DFT results

Mn3Ni4Zn [R-3m] / DFT (r2SCAN) / lightness in the CIE L*a*b* color space: 74 / a* value: 2 / color parameter b*: 7 / C* (CIELAB color): 7
CrSnF4 [C2/c] / r2SCAN+U / magnitude of the Cr spin magnetic moment with spin-orbit coupling: 3.12 μ_B
Ba₃Ti₂VO₈ [No. 164] / r2SCAN+U / electron effective mass mn* (density of states): 5.3 m₀ / NC (300 K): 3.1e+20 per cm³ / energy of the next same-spin conduction band above the lowest conduction band: 0.01 eV / mh: 8.4 m₀ / DOS effective mass m*_DOS (holes): 11 m₀ / 300 K effective density of valence-band states NV: 9.3e+20 per cm³
Li2Mg3H8 [Cmce] / r2SCAN+SOC / Eg (r2SCAN+SOC): 3.72 eV
KEr(SO4)2 [P21/c] / DFT (r2SCAN) / average QTAIM charge of K: 0.90 e / average QTAIM charge of Er: 2.36 e / average QTAIM charge of S: 4.11 e / average QTAIM charge of O: -1.44 e
Pb₂MgSnS₅ [No. 36] / r2SCAN+rVV10 / Pb 6s orbital occupancy per atom: 1.9 / mean energy of the filled lead 6s states measured from the valence band edge: -6.96 eV / Pb 6p orbital occupancy per atom: 1.5 / Sn 5s orbital occupancy per atom: 1.2 / mean energy of the filled tin 5s states measured from the valence band edge: -9.01 eV / Sn 5p orbital occupancy per atom: 2.0
Rb4K2BiSb [P-6m2] / r2SCAN+rVV10 shifted to the HSE06 gap / calculated absorption onset energy minus bandgap: 0.22 eV / photon energy hν at the 10 per micron onset of direct absorption: 1.80 eV / direct contribution to the absorption coefficient at 589 nm: 32 per μm / η_max of an ideal 0.5 μm thick solar cell (direct transitions only): 15.9 %
Tl₂U₃TaO₁₂ [No. 2] / r2SCAN+U / formation energy relative to the convex hull: 52 meV/atom / density ρ: 7.36 g/cm3